DFT results

bcc Mo Σ5 (210)[001] symmetrical tilt grain boundary with Ru impurity, 1 solute atom per 0.89 nm²
functional: r2SCAN
remark: only its sign was checked against measurements; the fracture surfaces are metastable
change in Griffith work of interfacial separation per solute atom (Rice-Wang, negative if embrittling), solute at the energetically preferred site on either fracture surface: -0.06 eV
change in work of separation per unit area (solute at its most stable site on either fracture surface): -0.01 J/m^2

Cu (fcc) sigma-3 (111)[1$\bar{1}$0] symmetric tilt grain boundary containing Bi, 1 solute atom per 0.66 nm²
functional: RPBE
remark: only its sign in r2SCAN was checked against measurements
change in Griffith work of interfacial separation per solute atom (Rice-Wang, negative if embrittling), solute at the energetically preferred site on either fracture surface: -2.28 eV

hcp Ru (11$\bar{2}$2)[1$\bar{1}$00] symmetric tilt grain boundary containing W, 1 solute atom per 0.95 nm²
functional: PBEsol
remark: only its sign in r2SCAN was checked against measurements
Rice-Wang embrittlement energy per solute atom, signed negative for embrittlers and positive for cohesion enhancers, solute not redistributed after cleavage: 0.45 eV